Simulation summary

Calculations on MnGeF6 in P2_1/c with r²SCAN+U yield a mean Bader atomic volume of manganese of 10.0 Å³, a mean Bader atomic volume of germanium of 5.4 Å³ and a mean Bader atomic volume of fluorine of 14.6 Å³.
With r²SCAN+rVV10, we obtain for TiSiTe in P4/nmm a mean Bader atomic volume of titanium of 10.6 Å³, a mean Bader atomic volume of silicon of 17.4 Å³ and a mean Bader atomic volume of tellurium of 32.4 Å³.